We ran PBEsol on Sc3MoCo4 in P4/mmm, #123 and found that its calculated energy band gap is 0.00 eV.